Within DFT (PBE), AgLi2Sb (space group Cmcm, no. 63) is found to have an a-axis lattice constant of 8.091 angstrom, a lattice parameter b of 7.387 angstrom, a lattice parameter c of 5.544 angstrom, a ρ of 4.881 g cm⁻³, a mean NN distance of 2.786 angstrom and a smallest first-neighbour distance of antimony of 2.736 angstrom.
Within DFT (PBEsol), BiCu2S3 (space group P21/c, no. 14) (uniaxial strain ∥ [100]: +1.5%) is found to have an a-axis lattice constant of 6.915 angstrom, a lattice parameter b of 6.546 angstrom, a lattice parameter c of 12.86 angstrom, a ρ of 5.674 g cm⁻³, a mean NN distance of 2.262 angstrom and a smallest first-neighbour distance of sulfur of 2.119 angstrom.
Within DFT (PBE), Al3ScO6 (space group Cm, no. 8) ((100) in-plane biaxial strain of +1%) is found to have an a-axis lattice constant of 10.86 angstrom, a lattice parameter b of 2.989 angstrom, a lattice parameter c of 6.449 angstrom, a ρ of 3.664 g cm⁻³, a mean NN distance of 1.880 angstrom and a smallest first-neighbour distance of aluminum of 1.767 angstrom.
Within DFT (PBE), Ti2CN (space group P4/mmm) is found to have an a-axis lattice constant of 3.031 angstrom, a lattice parameter c of 4.288 angstrom, a ρ of 5.132 g cm⁻³ and a mean NN distance of 2.143 angstrom.
Within DFT (PBEsol), NiZnSb (space group F-43m) (+1% uniaxial strain along [111]) is found to have an a-axis lattice constant of 5.854 angstrom, a ρ of 8.139 g cm⁻³, a mean NN distance of 2.532 angstrom, a smallest first-neighbour distance of nickel of 2.531 angstrom, a maximum distance from Ni to its first-shell neighbors of 2.547 angstrom and a mean transverse normal strain of -0.334 %.
Within DFT (PBE), Sn2NiCuAg4 (space group Pm, no. 6) ((100) in-plane biaxial strain of +1.6%) is found to have an a-axis lattice constant of 5.135 angstrom, a lattice parameter b of 4.682 angstrom, a lattice parameter c of 5.921 angstrom, a ρ of 9.236 g cm⁻³, a mean NN distance of 2.766 angstrom and a smallest first-neighbour distance of nickel of 2.705 angstrom.
Within PBE+U, Tb3Eu2In3 (space group P63/mcm) is found to have an a-axis lattice constant of 9.524 angstrom and a lattice parameter c of 6.344 angstrom.
Within r2SCAN meta-GGA, ordered Hf0.5Zr0.5N (space group P4/mmm, no. 123) is found to have an a-axis lattice constant of 3.216 angstrom, a lattice parameter c of 4.553 angstrom, a ρ of 10.50 g cm⁻³ and a mean NN distance of 2.274 angstrom.
Within DFT (PBEsol), Mo4WZrN6 (space group P3m1, no. 156) (at a pressure of 4 GPa) is found to have an a-axis lattice constant of 2.852 angstrom, a lattice parameter c of 17.11 angstrom, a ρ of 10.24 g cm⁻³, a mean NN distance of 2.156 angstrom, a smallest first-neighbour distance of molybdenum of 2.131 angstrom and a maximum distance from Mo to its first-shell neighbors of 2.192 angstrom.
Nb4HfC2N3 (space group R3m, no. 160) (at a pressure of 4 GPa) was studied in DFT (PBEsol), where its a-axis lattice constant equals 3.119 angstrom, its lattice parameter c equals 38.35 angstrom, its ρ equals 9.498 g cm⁻³, its mean NN distance equals 2.191 angstrom, its smallest first-neighbour distance of nitrogen equals 2.173 angstrom and its maximum distance from N to its first-shell neighbors equals 2.247 angstrom.
Within r2SCAN meta-GGA, V3Ta3B8 (space group Cm, no. 8) is found to have an a-axis lattice constant of 14.02 angstrom, a lattice parameter b of 3.055 angstrom, a lattice parameter c of 6.348 angstrom, a ρ of 9.810 g cm⁻³, a mean NN distance of 2.010 angstrom and a cell angle beta (conventional cell) of 103.1 degrees.
Ga2B4N5As (space group P3m1, no. 156) (at a pressure of 1.5 GPa) was studied in PBE+D3(BJ), where its a-axis lattice constant equals 2.576 angstrom, its lattice parameter c equals 21.77 angstrom, its ρ equals 4.348 g cm⁻³, its mean NN distance equals 1.717 angstrom, its smallest first-neighbour distance of boron equals 1.488 angstrom and its maximum distance from B to its first-shell neighbors equals 1.570 angstrom.
Within DFT (PBE), AlCr8Ta3 (space group P3m1, no. 156) is found to have an a-axis lattice constant of 4.858 angstrom and a lattice parameter c of 7.993 angstrom.
Within DFT (PBE), NiPtFe2 (space group P2/m, no. 10) is found to have an a-axis lattice constant of 4.467 angstrom, a lattice parameter b of 2.663 angstrom, a lattice parameter c of 4.526 angstrom, a ρ of 11.88 g cm⁻³, a mean NN distance of 2.600 angstrom and a cell angle beta (conventional cell) of 108.4 degrees.
PbCu2Gd2 (space group P4/mbm, no. 127) was studied in PBE+U, where its a-axis lattice constant equals 7.557 angstrom and its lattice parameter c equals 3.981 angstrom.
Sn2CuAg5 (space group Pm, no. 6) (uniaxial strain ∥ [001]: -0.5%) was studied in DFT-LDA, where its a-axis lattice constant equals 4.998 angstrom, its lattice parameter b equals 4.634 angstrom, its lattice parameter c equals 5.836 angstrom, its ρ equals 10.32 g cm⁻³, its mean NN distance equals 2.817 angstrom and its smallest first-neighbour distance of copper equals 2.805 angstrom.
AsI3 (space group R-3) (-0.8% uniaxial strain along [1-100]) was studied in r²SCAN+D3(BJ), where its a-axis lattice constant equals 7.152 angstrom, its lattice parameter c equals 20.66 angstrom, its ρ equals 4.935 g cm⁻³ and its mean transverse normal strain equals 0.084 %. In experiments on unstrained AsI3 (hexagonal, R-3), the density is 4.73 g/cm³ (298 K). In experiments on unstrained AsI3 (trigonal, D0_5 type, R-3), a = 7.19, c = 21.36 Å.
Co3RuSi8 (space group Cmmm, no. 65) ((001) in-plane biaxial strain of -1.5%) was studied in DFT (PBEsol), where its a-axis lattice constant equals 7.463 angstrom, its lattice parameter b equals 10.78 angstrom, its lattice parameter c equals 3.846 angstrom, its ρ equals 5.394 g cm⁻³, its mean NN distance equals 2.293 angstrom and its smallest first-neighbour distance of ruthenium equals 2.397 angstrom.
Within DFT (PBE), Ga2Li2SeTe3 (space group Fmm2, no. 42) (at a pressure of 4.5 GPa) is found to have an a-axis lattice constant of 6.470 angstrom, a lattice parameter b of 10.81 angstrom, a lattice parameter c of 10.40 angstrom, a ρ of 5.616 g cm⁻³, a mean NN distance of 2.685 angstrom and a ⟨d⟩ from the Li site to its 10 NNs of 3.183 angstrom.
Ge3Si3N8 (space group R-3m) (+1.2% uniaxial strain along [0001]) was studied in DFT (PBEsol), where its a-axis lattice constant equals 5.625 angstrom, its lattice parameter c equals 14.04 angstrom, its ρ equals 5.362 g cm⁻³, its mean NN distance equals 1.890 angstrom, its smallest first-neighbour distance of germanium equals 1.872 angstrom and its maximum distance from Ge to its first-shell neighbors equals 1.969 angstrom.
Within DFT (PBE), SnCsClI2 (space group P4/mmm, no. 123) (at a pressure of 2 GPa) is found to have an a-axis lattice constant of 6.149 angstrom, a lattice parameter c of 5.411 angstrom, a ρ of 4.390 g cm⁻³, a mean NN distance of 3.131 angstrom, a smallest first-neighbour distance of iodine of 3.075 angstrom and a maximum distance from I to its first-shell neighbors of 3.075 angstrom.
CrWO6 (space group P21/m, no. 11) ((001) in-plane biaxial strain of +1%) was studied in rev-vdW-DF2, where its a-axis lattice constant equals 3.935 angstrom, its lattice parameter b equals 3.657 angstrom, its lattice parameter c equals 13.63 angstrom, its ρ equals 5.617 g cm⁻³, its mean NN distance equals 1.730 angstrom and its smallest first-neighbour distance of oxygen equals 1.586 angstrom.
Cd4Pb4S7Se (space group Cm, no. 8) (uniaxial strain ∥ [001]: +1.2%) was studied in DFT (PBEsol), where its a-axis lattice constant equals 16.72 angstrom, its lattice parameter b equals 8.740 angstrom, its lattice parameter c equals 6.236 angstrom, its ρ equals 5.766 g cm⁻³, its mean NN distance equals 2.615 angstrom and its smallest first-neighbour distance of lead equals 2.786 angstrom.
Within DFT (PBEsol), a free-standing 2D crystal of Cr4S3OBr4 is found to have an a-axis lattice constant of 6.836 angstrom, a lattice parameter b of 8.995 angstrom, a mean NN distance of 2.283 angstrom, a thickness between the outermost atoms of 5.604 angstrom, a smallest first-neighbour distance of oxygen of 2.063 angstrom and a maximum distance from O to its first-shell neighbors of 2.154 angstrom.
Within DFT (PBE), EuO (europium monoxide) (space group Fm-3m, no. 225) is found to have an a-axis lattice constant of 5.057 angstrom, a ρ of 8.628 g cm⁻³, a mean NN distance of 2.528 angstrom, a smallest first-neighbour distance of europium of 2.528 angstrom and a maximum distance from Eu to its first-shell neighbors of 2.528 angstrom. Measurements on it find a = 5.141 Å (rock salt, undoped, insulating) and a density of 8.16 g/cm³.
As2PCl (space group P3m1) was studied in rev-vdW-DF2, where its a-axis lattice constant equals 3.717 angstrom, its lattice parameter c equals 21.21 angstrom, its ρ equals 4.245 g cm⁻³ and its mean NN distance equals 2.544 angstrom.
Within DFT (PBEsol), ordered W0.5Mo0.5N (space group P3m1, no. 156) is found to have an a-axis lattice constant of 2.906 angstrom, a lattice parameter c of 6.321 angstrom, a ρ of 11.06 g cm⁻³ and a mean NN distance of 1.980 angstrom.
ordered Sc0.8In0.2N (space group I4/m, no. 87) was studied in DFT (PBE), where its a-axis lattice constant equals 7.215 angstrom, its lattice parameter c equals 4.549 angstrom, its ρ equals 5.114 g cm⁻³, its mean NN distance equals 2.215 angstrom, its smallest first-neighbour distance of scandium equals 2.200 angstrom and its maximum distance from Sc to its first-shell neighbors equals 2.303 angstrom.
Al2Ga2Sb3As (space group R3m, no. 160) was studied in DFT (PBE), where its a-axis lattice constant equals 4.335 angstrom, its lattice parameter c equals 42.01 angstrom, its ρ equals 4.617 g cm⁻³, its mean NN distance equals 2.615 angstrom, its smallest first-neighbour distance of gallium equals 2.500 angstrom and its maximum distance from Ga to its first-shell neighbors equals 2.680 angstrom.
A free-standing 2D crystal of Bi2STe2 was studied in DFT (PBE), where its a-axis lattice constant equals 4.307 angstrom, its mean NN distance equals 2.994 angstrom and its thickness between the outermost atoms equals 7.302 angstrom.
Within r2SCAN meta-GGA, In2Ga2AsSb3 (space group Pm, no. 6) ((100) in-plane biaxial strain of -2%) is found to have an a-axis lattice constant of 7.694 angstrom, a lattice parameter b of 4.321 angstrom, a lattice parameter c of 7.494 angstrom, a ρ of 5.698 g cm⁻³, a mean NN distance of 2.585 angstrom and a smallest first-neighbour distance of indium of 2.632 angstrom.
V3CsSbO9 (space group Pmn21, no. 31) was studied in PBE+U, where its a-axis lattice constant equals 3.927 angstrom, its lattice parameter b equals 6.396 angstrom and its lattice parameter c equals 15.11 angstrom.